{"compound": "CaCePd2P2", "space_group": "P-3m1", "method": "DFT-HSE06", "sizes of the largest moments within atomic spheres (Ce) [μB]": 0.97}
{"compound": "TlMnSn2Cl8", "space_group": "P-1", "method": "DFT-HSE06", "sizes of the largest moments within atomic spheres (Mn) [μB]": 3.74}
{"compound": "MnFe3Nb8O24", "space_group": "P1", "method": "DFT-HSE06", "sizes of the largest moments within atomic spheres (Mn) [μB]": 4.21, "sizes of the largest moments within atomic spheres (Fe) [μB]": 3.47}
{"compound": "Sr3Cr2HfO9", "space_group": "C2", "method": "DFT-HSE06", "sizes of the largest moments within atomic spheres (Cr) [μB]": 1.65}